Simulation summary

## interstitial oxygen near the interface between amorphous HfO2 and the underlying amorphous InGaZn4O7, 0.1 Å from interface 2 in a-HfO2, bonded to 1 O for q = +2 and to 2 Hf + 1 In for q = -2
TASK results
remark: one site in one model; the glass itself may hold the carrier; the defect moves or rebonds away from this site; not converged with the cell's size; the same calculation in HSE06 missed its lab check
defect level (0/-2) above EV of a-InGaZn4O7: 0.62 eV